IrAgCu2 in P4/mmm | LDA | softest optical mode frequency at q = 0 (negative if unstable) 103.3 cm^-1
Y2ZrN3 in P-3m1, at 8 GPa | HSE12s | softest optical mode frequency at q = 0 (negative if unstable) 147.0 cm^-1
C4HfNb2Ta in P2/m, monoclinic | GGA-PBEsol | softest optical mode frequency at q = 0 (negative if unstable) 110.5 cm^-1 | λep 0.629 | electron mean free path at 300 K 4.988 nm
tetragonal O4SrW, uniaxial strain ε = +0.75% along [110] | GGA-PBEsol | softest optical mode frequency at q = 0 (negative if unstable) 69.61 cm^-1 | average high-frequency dielectric constant 3.620 | long-wavelength index of refraction (isotropic average) 1.903; vs measured: unstrained O4SrW (scheelite, I41/a): refractive index 1.8807 (single crystal, at 632.8 nm, along c, minimum deviation prism)
Hf2Al in I4/mcm | r²SCAN | softest optical mode frequency at q = 0 (negative if unstable) 80.52 cm^-1
LaScInN3 in P2/m | GGA-PBEsol | softest optical mode frequency at q = 0 (negative if unstable) -274.8 cm^-1
BGa3P3Sb in Amm2, orthorhombic, fixed Al3BP3Sb cell | GGA-PBEsol | softest optical mode frequency at q = 0 (negative if unstable) 75.44 cm^-1
Pb4Pd3Pt in Pm, monoclinic | PET-MAD-S 1.6 (machine-learned potential) | softest optical mode frequency at q = 0 (negative if unstable) 50.08 cm^-1
ZrVNi2Ge4 in P4mm | MACE-MPA-0 (machine-learned potential) | softest optical mode frequency at q = 0 (negative if unstable) 87.05 cm^-1
Ge2Si4TaTi2 in C222, orthorhombic | MACE-MPA-0 (machine-learned potential) | softest optical mode frequency at q = 0 (negative if unstable) 129.1 cm^-1
Au2Cu3 in I4/mmm, tetragonal, at 3 GPa | SevenNet-0 (machine-learned potential) | softest optical mode frequency at q = 0 (negative if unstable) 67.77 cm^-1
Al5N2P3 in Imm2, on the lattice of Al5N2As3 | PET-OMat-S (machine-learned potential) | softest optical mode frequency at q = 0 (negative if unstable) 124.5 cm^-1
HfO6Sn2 in P-31m, trigonal, uniaxial strain ε = +1.2% along [0001] | GGA-PBEsol | softest optical mode frequency at q = 0 (negative if unstable) 99.24 cm^-1 | average high-frequency dielectric constant 4.669 | long-wavelength index of refraction (isotropic average) 2.161 | refractive index difference ne − no -0.054
BaZrP2 in R-3m | PET-OMAD-S (machine-learned potential) | softest optical mode frequency at q = 0 (negative if unstable) 96.11 cm^-1
F4O2Rb2Te in I4/m, tetragonal, uniaxial strain ε = -0.8% along [001] | GGA-PBEsol | softest optical mode frequency at q = 0 (negative if unstable) 66.38 cm^-1 | average high-frequency dielectric constant 2.201 | long-wavelength index of refraction (isotropic average) 1.484 | refractive index difference ne − no 0.046
Fe4HfMg in F-43m, cubic | GGA-PBEsol | softest optical mode frequency at q = 0 (negative if unstable) 158.1 cm^-1
Ba4MgSn in P4/mmm, tetragonal | GGA-PBEsol | softest optical mode frequency at q = 0 (negative if unstable) 27.37 cm^-1
Pb3Pt4SiTi4 in Amm2, orthorhombic | PET-OMAD-S (machine-learned potential) | softest optical mode frequency at q = 0 (negative if unstable) 61.12 cm^-1 | average lattice thermal conductivity at 300 K 7.244 W m⁻¹ K⁻¹ | direction-averaged lattice contribution to the thermal conductivity at 300 K with every element isotopically pure 7.287 W m⁻¹ K⁻¹
Mg5Se3Te2 in Imm2, orthorhombic | HSE06 | softest optical mode frequency at q = 0 (negative if unstable) 45.06 cm^-1
FScSe in C2/m, monoclinic, ε_biax = +0.75% in the (001) plane | HSE06+D3 | softest optical mode frequency at q = 0 (negative if unstable) 87.45 cm^-1
PdTa in P4/mmm, tetragonal | LDA | softest optical mode frequency at q = 0 (negative if unstable) 131.8 cm^-1
AgAuBa2Sb2 in Pc, monoclinic, uniaxial strain ε = +1% along [100] | SevenNet-0 (machine-learned potential) | softest optical mode frequency at q = 0 (negative if unstable) 28.21 cm^-1
NTiW in P2/m, monoclinic | GGA-PBEsol | softest optical mode frequency at q = 0 (negative if unstable) 115.5 cm^-1
Ga2In3P4Sb in R3m, rhombohedral, ε_biax = -0.8% in the (0001) plane | N12 | softest optical mode frequency at q = 0 (negative if unstable) 26.69 cm^-1
CsNaSb2Zn2 in P-3m1, trigonal | GGA-PBEsol | softest optical mode frequency at q = 0 (negative if unstable) 41.94 cm^-1
cinnabar-phase CdTe, uniaxial strain ε = -0.5% along [1-100] | HSE06 | softest optical mode frequency at q = 0 (negative if unstable) 22.38 cm^-1
tetragonal KN3 | r²SCAN | softest optical mode frequency at q = 0 (negative if unstable) 103.1 cm^-1 | average high-frequency dielectric constant 2.480 | long-wavelength index of refraction (isotropic average) 1.575 | refractive index difference ne − no -0.222; vs measured: electronic permittivity 2.3, size of the birefringence 0.14 (at 589 nm, approximate value)
Fe3Ge in Fm-3m, -1.2% uniaxial strain along [111] | GGA-PBEsol | softest optical mode frequency at q = 0 (negative if unstable) 219.0 cm^-1
Bi2O7Sr2 in Imma, orthorhombic, ε_biax = -0.5% in the (010) plane | HSE06 | softest optical mode frequency at q = 0 (negative if unstable) 56.22 cm^-1
GeTiZn2 in P4/mmm, tetragonal | HSE06 | softest optical mode frequency at q = 0 (negative if unstable) 142.5 cm^-1
FeNiO3 in R-3, rhombohedral | r²SCAN | softest optical mode frequency at q = 0 (negative if unstable) -539.1 cm^-1
GeNbNi in I4/mmm, tetragonal | MACE-MPA-0 (machine-learned potential) | softest optical mode frequency at q = 0 (negative if unstable) 97.79 cm^-1